Computed values

When FeCo2PdN [P4/mmm] is calculated with r2SCAN, the net spin moment is 1.33 μ_B/atom.
We ran r2SCAN on YFeCo2 [R-3m] and found that its net spin moment is 1.21 μ_B/atom.
We ran r²SCAN+rVV10 on Tl4OCl2 [P4/mmm] and found that its net spin moment is 0.00 μ_B/atom.
When UIr2Ge2 [P4/nmm] is calculated with r2SCAN, the net spin moment is 0.00 μ_B/atom.
We ran PBE on La3Sn5 [Cmcm] and found that its net spin moment is 0.00 μ_B/atom.
We ran r²SCAN+U on PdVAsO6 [P312] and found that its net spin moment is 0.00 μ_B/atom.
When Li2In2GeSe6 [Cc] is calculated with r²SCAN+rVV10, the net spin moment is 0.00 μ_B/atom.
We ran r2SCAN on Fe2SiP [Pmn21] and found that its net spin moment is 0.00 μ_B/atom.
When NaAgF4 [I4/mcm] is calculated with PBE, the net spin moment is 0.00 μ_B/atom.
We ran PBE on stannite-type Cu2MnSnSe4 and found that its net spin moment is 0.00 μ_B/atom.
When CsCuF4 [P-62m] is calculated with r2SCAN, the net spin moment is 0.00 μ_B/atom.
We ran r²SCAN+rVV10 on Si2ON2 [Imm2] and found that its net spin moment is 0.00 μ_B/atom.
We ran PBE on CoZnAl2 [P42/mnm] and found that its net spin moment is 0.00 μ_B/atom.
We ran r2SCAN on CaPt4Be4 [I4/mmm] and found that its net spin moment is 0.00 μ_B/atom.
When CuMn2Te4 [Fd-3m] is calculated with r2SCAN, the net spin moment is 1.02 μ_B/atom.
We ran PBE on Rb3AuO3 [C2/m] and found that its net spin moment is 0.00 μ_B/atom.